α-cristobalite SiO<sub>2</sub>(101) slab with single (Q3) silanols at a coverage of 4.9 nm⁻², Cl atom (in CH3AlCl; bonded to Al; accepting an H bond from O) of the adsorbed product of the step O-H* + AlMe2Cl → O-AlMeCl* + CH4, adsorbed at an areal density of 0.61/nm² by r2SCAN+rVV10 (remark: the product may have lower forms) => r(Cl-Al) 2.15 Å, hydrogen-bond distance to the H of the donor O–H group 2.17 Å, z − z(top heavy atom of the adsorbate-free surface) 1.8 Å
bare monoclinic HfO2(-111), Cl atom (bonded to Al, and to Hf of the surface) of intact adsorbed AlMe2Cl, coverage 0.76 per nm² by r2SCAN+rVV10 => r(Cl-Al) 2.30 Å, adsorbate–substrate bond distance d(Cl–Hf) 2.68 Å, z − z(top heavy atom of the adsorbate-free surface) 1.3 Å